Compound & Symmetry & Case & Functional & Remark & Result \\
\hline
a free-standing (010) film of 6 cation layers cut from polar orthorhombic (Pca21) ZrO2 & - & polar axis c, with 4 H2O taken up on each face per 27 Å² cell & r2SCAN+rVV10 & not checked against measurements & surface stress along the cell's 5.08 Å edge (positive if tensile) -2.31 N/m; surface stress perpendicular to the cell's 5.08 Å edge (positive if tensile) -1.66 N/m; magnitude of the shear surface stress along the cell's 5.08 Å edge 0.00 N/m \\
α-quartz SiO$_2$ & P3$_2$21, #154 & (Ga$_{Si}$ + Cu$_{i}$) complex, charge +1, spin 1/2, about C1 symmetry, nucleus: O with 1 Si at 1.64 Å, 1 Cu at 1.85 Å and 1 Ga at 1.91 Å, 1.85 Å from the atom with the most spin & hybrid DFT (HSE06) & - & isotropic ¹⁷O hyperfine coupling a -33.2 MHz; axial ¹⁷O hyperfine coupling b (A∥ = a + 2b) -13.8 MHz; quadrupole coupling eQVzz/h of ¹⁷O 5.04 MHz; field-gradient asymmetry η 0.30; net spin on the atom (in its Voronoi cell) 0.074 electrons; net s spin on the atom (in its PAW sphere) 0.004 electrons \\
HfSiO$_4$ & I4$_1$/amd, #141 & (Al$_{Si}$ + H$_{i}$) complex, charge -1, spin 1/2, about C1 symmetry, nucleus: O with 1 Al at 1.74 Å and 2 Hf at 2.04 to 2.15 Å, 2.13 Å from the atom with the most spin & r2SCAN on HSE06 geometries & this charge is never the stable one; in a test radical the isotropic part was over 25% off the all-electron value & isotropic ¹⁷O hyperfine coupling a -41.5 MHz; axial ¹⁷O hyperfine coupling b (A∥ = a + 2b) -9.76 MHz \\
SiHCl$_3$ on the clean wurtzite ZnO(10$\bar{1}$0) surface & - & coverage 0.75 per nm², reacted: split into SiHCl2 (on O and Zn) and Cl (on Zn), 1 Si-Cl bond opened & r2SCAN+rVV10 & not checked against measurements; other products may be lower & reactive adsorption energy from the gas (negative if exothermic) -2.80 eV \\
NO on Ru(0001) with 1.3 DMBD nm⁻² preadsorbed & - & 1.59 nm² cell, dmbd: 2,3-dimethylbutadiene & rev-vdW-DF2 & - & shortest bond from adsorbate N to surface Ru 2.03 Å; N-O bond length within the adsorbate 1.24 Å \\
fluorinated α-Al2O3(0001), with 15.3 bridging F per nm², then modified (O replaced by 2 F: 2.9 per nm²) & - & recoil ejection of AlF from the surface, kick along the outward normal to the group AlF as a whole, which has 5 Al-F bonds to the surface and whose Al lies 1.35 Å below the highest atom, 1.37 nm² cell at 0 K, one trajectory after a recoil of 6.767 eV, the departing fragment being the kicked atoms with any ligands that hung on them, less any that have broken away & r2SCAN molecular dynamics & may be off, as the trajectory didn't conserve energy well & magnetic moment within the departing fragment's atomic spheres (at 9.86 fs) 0.00 μB; magnetic moment within the departing fragment's atomic spheres (at 23.16 fs) 0.00 μB; magnetic moment within the departing fragment's atomic spheres (at 38.45 fs) 0.00 μB; magnetic moment within the departing fragment's atomic spheres (at 65.38 fs) 0.00 μB; magnetic moment within the departing fragment's atomic spheres (at 101.28 fs) 0.00 μB; magnetic moment within the departing fragment's atomic spheres (at 128.28 fs) 0.00 μB \\
one Sc atom on free-standing graphene with a 555-777 divacancy & - & - & r2SCAN+rVV10 & not checked against measurements & barrier to pass through the sheet from where it lands 5.09 eV \\
electron ionization of gaseous VCl$_3$(NCO) with neutral loss of VCl$_3$ to leave NCO⁺ and 2 free electrons & - & - & CCSD(T)//ωB97X-D3(BJ) & not checked against measurements; some of this molecule's thresholds have a large triples correction & thermochemical threshold energy at 0 K 15.12 eV \\